Simulation summary

Task: estimate the HSE06 result for KYHf3CN4 (P6_3mc).
Answer: calculated bandgap 1.28 eV

Task: estimate the r2SCAN result for CsBiSc2O6 (R-3).
Answer: calculated bandgap 2.64 eV

Q: What does HSE06 give for MgAl2SnS5 (P-3m1)?
A: The calculated bandgap is 1.06 eV.

Task: estimate the r2SCAN result for Sc3C4 (Cmcm).
Answer: calculated bandgap 0.00 eV

Task: estimate the HSE06 result for Ru4Ga4Ge4Si (Cmce).
Answer: calculated bandgap 0.48 eV

Q: What does HSE06 give for BaThInP3 (Cmcm)?
A: The calculated bandgap is 1.21 eV.

Task: estimate the r²SCAN+rVV10 result for MoFeGe (F-43m).
Answer: calculated bandgap 0.00 eV

Task: estimate the r²SCANh result for Ag3Sn2Si3P6 (I-43m).
Answer: calculated bandgap 0.66 eV

Task: estimate the HSE06+D3 result for MgBeP2S6 (P-31c).
Answer: calculated bandgap 3.63 eV

Q: What does HSE06 give for Ge3SiO8 (Pmmm)?
A: The calculated bandgap is 4.42 eV.

Q: What does HSE06 give for Ge2O3F2 (C2/c)?
A: The calculated bandgap is 3.68 eV.

Q: What does HSE06 give for CuGaF4 (P21/c)?
A: The calculated bandgap is 2.84 eV.

Q: What does DD-r²SCANH give for CaCo2O4 (P2_1/m)?
A: The calculated bandgap is 4.38 eV.

Task: estimate the r²SCANh result for RbAu3Ga4S8 (Pbam).
Answer: calculated bandgap 2.88 eV

Task: estimate the HSE06 result for Sr3SnSe2S2 (Cm).
Answer: calculated bandgap 1.12 eV

Task: estimate the r²SCAN+D4 result for Ti2Zn2N (P-3m1).
Answer: calculated bandgap 0.00 eV

Q: What does r2SCAN give for mazorite (Ba3(PO4)2)?
A: The calculated bandgap is 5.94 eV.

Q: What does r2SCAN give for Dy2IrAg (P2_1/m) (NM calculation) (remark: 4f levels left out)?
A: The calculated bandgap is 0.00 eV.

Q: What does HSE06 give for GaF3 (R-3c)?
A: The calculated bandgap is 7.75 eV.
Experimentally, it has a band gap of 9.6 eV (rhombohedral).

Q: What does HSE06+D3 give for SnGeSeS (R3m)?
A: The calculated bandgap is 0.48 eV.

Q: What does HSE06 give for BaSrB12O8N8 (C2)?
A: The calculated bandgap is 6.07 eV.

Q: What does HSE06 give for cubic SrF2 (Fm-3m)?
A: The calculated bandgap is 9.10 eV.

Task: estimate the r²SCAN+rVV10 result for Cd2In3Mo2S4 (P-3m1).
Answer: calculated bandgap 0.00 eV

Task: estimate the HSE06 result for RuRhIrZnGa2Ge2 (Pnn2).
Answer: calculated bandgap 0.00 eV

Q: What does r2SCAN give for antiperovskite Rb3AuO?
A: The calculated bandgap is 0.30 eV.

Q: What does DD-r²SCANH with spin-orbit coupling give for Zn(OH)2·H2O (Cc)?
A: The calculated bandgap is 7.88 eV.

Task: estimate the HSE06 result for CaP3NOF18 (P1).
Answer: calculated bandgap 4.68 eV

Q: What does HSE06 give for TmCuZnS3 (R3m) (remark: 4f levels left out)?
A: The calculated bandgap is 2.30 eV.

Q: What does HSE06 give for InGa2As3 (I-4m2)?
A: The calculated bandgap is 0.91 eV.

Task: estimate the HSE06 result for Bi2CoFeO6 (R3).
Answer: calculated bandgap 2.98 eV

Task: estimate the HSE06 result for InGeTe (R-3m).
Answer: calculated bandgap 0.00 eV

Q: What does HSE06 give for Ba2Pd3O8 (R-3m)?
A: The calculated bandgap is 1.90 eV.